orthorhombic Zr₂O₉As₂ (space group Cmce), absolute temperature 300 K; DFT (r2SCAN); lattice component of thermal conductivity (κl): 3.4 W/m·K; κL (isotopically pure): 3.4 W/m·K; lattice contribution to the thermal conductivity with 100 nm grains: 2.8 W/m·K; phonon thermal diffusivity Dph: 1.6 mm²/s; CV/V: 2.10 MJ/(m³ K); heat-capacity-weighted phonon–phonon linewidth in per cent of frequency: 2.9
monoclinic Ni₃Mo₂O₁₁Te (space group C2/m); r²SCAN+U; NN Mo–O separation: 1.74 angstrom; NN Te–O separation: 1.87 angstrom; NN Ni–O separation: 2.01 angstrom